cubic KNaLiAlH₆ (space group F4̄3m, No. 216) by SevenNet-l3i5 (machine-learned potential) => polycrystalline shear modulus in the Voigt-Reuss-Hill approximation 18.16 GPa, Hill-averaged Young's modulus 46.90 GPa, maximum zone-centre vibrational frequency of the computational cell 1594 cm-1, Poisson's ratio (Hill) 0.291, aggregate compressional wave velocity V_P 6.345 km/s, transverse elastic wave velocity in the polycrystal 3.444 km/s